{"compound": "single gas-phase pair of neutral Cr and Lu atoms", "system": "lowest electronic state found, relative to the separated-atom limit", "method": "scalar-relativistic MP2", "remark": "not checked against measurements", "interatomic potential energy U(r) at r = 2.4 Å [eV]": -0.025}